Computed values

Compound; Symmetry; System; Functional; Remark; Result; experimental value
NbWMo2Si8; I4/mmm, no. 139; neutral vacant Si site (next to 1 Mo, 2 Nb, 5 Si and 2 W), 24-site supercell; PBEsol; -; density of states within about 0.4 eV of the Fermi level 0.409 states/eV per atom; -
LaPtAs; P63/mmc, no. 194; Zn on the As site, substitution level 1/12; vdW-DF-cx; doubtful: it includes the strain energy of another functional's geometry; substitution energy 1.6 eV; -
thortveitite-type scandium pyrogermanate; C2/m, no. 12; Ru on the Ge site, substitution level 1/6; HSEsol; -; "theoretical widest gap near the Fermi level 2.760 eV; theoretical gap between filled and empty levels 2.760 eV"; -
Sr3RhN3; P63/m, no. 176; (0001) facet, 13.1 Å thick film; HISS; doubtful; theoretical smallest direct gap 0.425 eV; -
CdZn3S3Se; Cm; (010) surface, 3.9 Å film; PBEsol; -; ionization potential 6.2 eV; -
Li2TeF6; P-31m, no. 162; -; TASK; -; hole mass (harmonic mean over directions) 1.617 m_e; -
La2AgAl7; P4mm; -; SCAN+rVV10; -; density of states within about 0.4 eV of the Fermi level 0.357 states/eV per atom; -
Mg4YCu2; R-3m, no. 166; neutral C interstitial, relative to the pure elements, supercell of 28 atoms; r2SCAN+SOC; doubtful: it includes the strain energy of another functional's geometry; defect formation energy 0.8 eV; -
CoNi3; R-3m, no. 166; -; MEAM (force field); -; volume 11 Å³ per atom; -
TaNbRu4Co2; P4/mmm, no. 123; neutral Co-on-Ru antisite defect, 32-site supercell; r2SCAN+rVV10; -; density of states within about 0.4 eV of the Fermi level 1.013 states/eV per atom; -
Nb3Rh7; C2/m, no. 12; (100) facet, 13.7 Å thick film; PBEsol; -; theoretical band gap 0.0 eV; -
ZnIn2SnO6; R3, no. 146; neutral Zn-on-In antisite defect (site 1 of 2), 40-site supercell; HISS; -; "theoretical widest gap near the Fermi level 3.378 eV; theoretical gap between filled and empty levels 0.000 eV; net spin moment of the cell 1 μB; largest spin moment on one atom 0.157 μB"; -
ditungsten boride; I4/mcm, no. 140; Y on the W site, substitution level 1/16; PBEsol; -; density of states within about 0.4 eV of the Fermi level 0.508 states/eV per atom; -
Li2TlAsS4; I-42m, no. 121; (100) facet, 9.9 Å thick film; TM; -; electron affinity 4.0 eV; -
Hg4SSe3; Amm2, no. 38; -; r2SCAN; -; bulk modulus 52 GPa; -
body-centered tetragonal gallium; -; (110) facet, 14.0 Å thick film; HSE06; -; theoretical band gap 0.0 eV; bulk Ga (Cmce): band gap = 0 eV (a metal, no gap)
Zr3TaS8; R-3m, no. 166; 2D slab, 2 layers thick; HSE06+D3(BJ); -; density of states within about 0.2 eV of the Fermi level 0.319 states/eV per atom; -
dicopper tin trisulfide; Cmc21, no. 36; (100) facet, 11.4 Å thick film; HSE06; -; electron affinity 4.3 eV; -
ZrGe2N4; R3m, no. 160; -; r2SCAN; -; "theoretical widest gap near the Fermi level 1.279 eV; theoretical gap between filled and empty levels 1.279 eV"; -
W2NiB2; Immm, no. 71; -; HSE06; -; theoretical band gap 0.0 eV; -
Ti2AlN; P63/mmc, no. 194; (10-10) facet, 10.3 Å thick film; LDA; -; work function 3.7 eV; -
RbNaHgF6; P312, no. 149; neutral native F interstitial, 27-site supercell; r2SCAN+D4; doubtful: the average over energy may be far from the value at the Fermi level itself, and can even change the other way; density of states within about 0.4 eV of the Fermi level 0.465 states/eV per atom; -
InSbGeTe4; R3m; -; rev-vdW-DF2; -; volume 30 Å³ per atom; -
MgPtIn; I4mm; (100) surface, 13.9 Å film; PBEsol; -; surface energy 1.3 J/m²; -
BaPt2CuGa4; R-3m, no. 166; -; r2SCAN+SOC; doubtful: it includes the strain energy of another functional's geometry; energy of formation -0.6 eV per atom; -
Sr2Ir3AgGa4; P-4m2, no. 115; -; r2SCAN; -; density of states within about 0.4 eV of the Fermi level 0.445 states/eV per atom; -
gallium(II) sulfide; C2/m, no. 12; 2D slab, 1L; rVV10; -; electron affinity 4.0 eV; -
Rb2GeCl3Br; Fmm2; -; HSE06; -; "lattice constant a 7.424 Å; lattice constant b 7.422 Å; lattice constant c 17.03 Å; density 3.043 g/cm³; mean distance to the nearest neighbour 2.867 Å; mean distance from Rb to its 9 nearest neighbours 3.608 Å"; -
B2 NiAl; Pm-3m; Ir substituting for Ni, 1 in 16; r2SCAN; -; substitution energy -0.6 eV; -
PtAg; P-3m1, no. 164; (0001) facet, 9.5 Å thick film; r2SCAN; -; work function 4.7 eV; -
BaMg2Au4Zn; R-3m; -; r2SCAN; -; "lattice constant a 4.545 Å; lattice constant c 29.09 Å"; -
Y3ScIn4N8; Cm, no. 8; Pb on the In site (site 3 of 4), substitution level 1/8; r2SCAN+rVV10; -; substitution energy 2.1 eV; -